DFT results

With PBE, we obtain for MoC [F-43m] (remark: doubtful: it includes the strain energy of another functional's geometry) a formation energy of 0.4 eV/atom. Experimentally, MoC (phase not stated) has a formation enthalpy of -0.0434 eV/atom (298 K).
Calculations on B2AsSb [R3m] with r2SCAN (remark: doubtful: it includes the strain energy of another functional's geometry) yield a formation energy of 0.2 eV/atom.